Crystal  Functional  Remark  Shortest Ti_ads–Ti_surf distance [Å]  Shortest Ti–Al bond length between adsorbate and surface [Å]  Shortest C–Al bond length between adsorbate and surface [Å]  Shortest Cl–Al bond length between adsorbate and surface [Å]  Maximum Ti–C bond distance in the adsorbate [Å]  Longest C–C bond in the adsorbed species [Å]
Ti(C2H4)CpCl2 adsorbed on Al-terminated Al3Ti(110)  rev-vdW-DF2  some starts fell apart, so it may be short-lived  2.68  2.71  2.06  2.38  2.62  1.54
Ti(CH3)CpCl2 adsorbed on Al-terminated γ-TiAl(110)  rev-vdW-DF2  -  2.69  2.75  2.16  2.40  2.65  1.46